Compound, Space group, Case, Method, Result
orthorhombic AcAl2, Imma, -, DFT (r2SCAN), net magnetic moment 0.00 μB/atom
tetragonal CuNi4O5, I4/m, -, r2SCAN+U, shear modulus 93 GPa; Young's modulus 242 GPa
ScAlN2, P3m1, (10-11) surface, DFT (r2SCAN), surface energy 1.72 J/m2
τ7-Fe2Al3Si3, -, "(0 1 0) surface, NM calculation", DFT (r2SCAN), work function 4.53 eV